Calculated properties

With TASK, we obtain for C replacing O near the interface of an amorphous Al2O3 layer on amorphous InGaZn4O7 (6.6 Å into the a-InGaZn4O7 from interface 1) (remark: one site in one model; the glass itself may hold the carrier; includes a wider rearrangement of the stack; an unsure charge correction; the same calculation in HSE06 missed its lab check) an E_t − E_v (+4/+2), a-InGaZn4O7 of 1.59 eV.